Simulation summary

B₂O₃ (Fdd2, no. 43); hybrid DFT (HSE06); total magnetic moment per atom 0.00 μ_B/atom
YCoGe₂ (Cmcm, no. 63); DFT (r2SCAN); total magnetic moment per atom 0.00 μ_B/atom
ordered CdAs₀.₂₅P₀.₇₅ (P2₁, no. 4); r²SCAN+rVV10; total magnetic moment per atom 0.00 μ_B/atom
V₂RuSi (Ama2, no. 40); DFT (r2SCAN); total magnetic moment per atom 0.00 μ_B/atom
Sr₃LaP₃ (R3c, no. 161); r²SCAN+rVV10; total magnetic moment per atom 0.00 μ_B/atom
Zr₆SiB₁₁ (P6̄2m, no. 189); DFT (r2SCAN); total magnetic moment per atom 0.00 μ_B/atom
PbBiTe₂ (R3̄m, no. 166); r²SCAN+rVV10; total magnetic moment per atom 0.00 μ_B/atom
Mn₃Fe₃Ge₂Te₂ (C2/m, no. 12); DFT (r2SCAN); total magnetic moment per atom 0.91 μ_B/atom
RuGa₃ (P4₂/mnm, no. 136); DFT (r2SCAN); total magnetic moment per atom 0.00 μ_B/atom
WRuP (Pnma, no. 62); DFT (r2SCAN); total magnetic moment per atom 0.00 μ_B/atom
LaMgZnNbN₄ (I4̄, no. 82); DFT (r2SCAN); total magnetic moment per atom 0.00 μ_B/atom
Cu2CdSnTe3S (Cm); r²SCAN+rVV10; total magnetic moment per atom 0.00 μ_B/atom
rutile-type IrO₂; hybrid DFT (HSE06); total magnetic moment per atom 0.32 μ_B/atom
BiSnSe₂ (P4/mmm, no. 123); r²SCAN+rVV10; total magnetic moment per atom 0.00 μ_B/atom
BiZrTe₃ (R3m, no. 160); r²SCAN+D3 (remark: the magnetic order is undecided); total magnetic moment per atom 0.07 μ_B/atom
Cd2AsBr (I-42d); r²SCAN+rVV10; total magnetic moment per atom 0.00 μ_B/atom
Ge₃Si₄H₂Se₃Cl₆ (P2₁/c, no. 14); r²SCAN+rVV10; total magnetic moment per atom 0.00 μ_B/atom
Mg₃ZnInAsSe₄ (R3m, no. 160); DFT (r2SCAN); total magnetic moment per atom 0.00 μ_B/atom
CaAl₂SiS₆ (Cmce, no. 64); DFT (PBEsol); total magnetic moment per atom 0.00 μ_B/atom
MgP₂ (Pna2₁, no. 33); r²SCAN+rVV10; total magnetic moment per atom 0.00 μ_B/atom
CsBeBr3 (R3m); r²SCAN+rVV10; total magnetic moment per atom 0.00 μ_B/atom
LiSe (C2/m, no. 12); r²SCAN+D4; total magnetic moment per atom 0.00 μ_B/atom
Nd₇ThB₄₈ (I4/mmm, no. 139); DFT (r2SCAN) (remark: 4f moments left out); total magnetic moment per atom 0.00 μ_B/atom
MgBe₂S₃ (Cc, no. 9); r²SCAN+rVV10; total magnetic moment per atom 0.00 μ_B/atom